First-principles data

C6H10Cu2N20 (space group P21/c); r2SCAN+rVV10; density: 2.08 g/cc
Ge₂Sb₂Te₅ (space group Cm); r2SCAN+rVV10; density: 6.14 g/cc; vs experimental value: Ge2Sb2Te5 (phase not stated): density = 6.15 g/cm³ (approximate)
Rh₂CoGa (space group Fm3̄m); r2SCAN meta-GGA; density: 10.6 g/cc
Cs2LiMn(CN)6 (space group Fm-3m); r2SCAN meta-GGA; density: 2.68 g/cc